{"formula": "Sn3IrRh2Sc3", "sg": "P-62m, no. 189", "xc": "r²SCAN", "remark": "metallic, and in good metals electrons carry most of the heat", "bulk over shear modulus": 2.99, "longitudinal sound speed [km/s]": 4.66, "transverse sound speed [km/s]": 2.24, "mean sound speed [km/s]": 2.52, "Debye temperature [K]": 281, "minimum lattice thermal conductivity [W/(m K)]": 0.72}
{"formula": "Ga4CaSr2", "sg": "Immm, no. 71", "xc": "r²SCAN", "interband ε2 (0.5 eV)": 19, "interband ε2 (0.75 eV)": 21, "interband ε2 (1 eV)": 20, "interband ε2 (1.25 eV)": 18, "interband ε2 (1.5 eV)": 19, "interband ε2 (2 eV)": 16}
{"formula": "TlH2I", "sg": "Pmmn", "xc": "r2SCAN+rVV10 shifted to the HSE06 gap", "refractive index at 589 nm (along a)": 2.43, "refractive index at 589 nm (along b)": 2.39, "refractive index at 589 nm (along c)": 2.20}
{"formula": "Ba6Sb2PN", "sg": "P21/c, no. 14", "xc": "r2SCAN+rVV10 shifted to the HSE06 gap", "refractive index at long wavelengths": 2.76, "electronic permittivity": 7.64, "refractive index at 589 nm": 3.49, "birefringence at long wavelengths": 0.072, "birefringence at 589 nm": 0.196, "onset of direct absorption at 1 per μm [eV]": 1.80}